Computed values

Within r²SCAN, La2Co2Br [P-6m2] is found to have a resistivity times mean free path along worst axis of 102 ×10⁻¹⁶ Ω m² and a spin polarisation of current of -10 %.
Ca4IrAg [C2/c] was studied in r²SCAN, where its resistivity times mean free path along worst axis equals 32.8 ×10⁻¹⁶ Ω m².
MgNi3Zn2 [P4/mmm] was studied in r²SCAN, where its resistivity times mean free path along worst axis equals 13.2 ×10⁻¹⁶ Ω m².
Within r²SCAN, Sc2Au3In5 [Cmc21] is found to have a resistivity times mean free path along worst axis of 59.1 ×10⁻¹⁶ Ω m².
Within r²SCAN, Ta6Nb3Ru [P21/m] is found to have a resistivity times mean free path along worst axis of 11.2 ×10⁻¹⁶ Ω m².
Sc6SiBi2 [P-62m] was studied in r²SCAN, where its resistivity times mean free path along worst axis equals 43.2 ×10⁻¹⁶ Ω m² and its spin polarisation of current equals -5 %.
Within r²SCAN, Sc2CuIn [P4/mmm] is found to have a resistivity times mean free path along worst axis of 16.5 ×10⁻¹⁶ Ω m².
La2Pd3PtSn2 [P3m1] was studied in r²SCAN, where its resistivity times mean free path along worst axis equals 20.1 ×10⁻¹⁶ Ω m².
Within r²SCAN, Hf3TaGa2 [Fmm2] is found to have a resistivity times mean free path along worst axis of 20.6 ×10⁻¹⁶ Ω m².
Ba4Se2IBr [P2/m] was studied in r²SCAN+rVV10, where its resistivity times mean free path along worst axis equals 28.5 ×10⁻¹⁶ Ω m².
ZrTi2Se6 [C2/m] was studied in r²SCAN+rVV10, where its resistivity times mean free path along worst axis equals 923 ×10⁻¹⁶ Ω m².
Within r²SCAN, CsRbAlF6 [P3m1] is found to have a resistivity times mean free path along worst axis of 172 ×10⁻¹⁶ Ω m² and a spin polarisation of current of -100 %.
Within r²SCAN, MnPd6Zn3 [P21/m] is found to have a resistivity times mean free path along worst axis of 27.8 ×10⁻¹⁶ Ω m².
ScMo3 [Immm] was studied in r²SCAN, where its resistivity times mean free path along worst axis equals 10.6 ×10⁻¹⁶ Ω m².
Ba2Cu4Sb3As [P-4m2] was studied in r²SCAN, where its resistivity times mean free path along worst axis equals 61.0 ×10⁻¹⁶ Ω m².
Within r²SCAN+rVV10, Y4ZrSb5 [I4/mmm] is found to have a resistivity times mean free path along worst axis of 56.7 ×10⁻¹⁶ Ω m².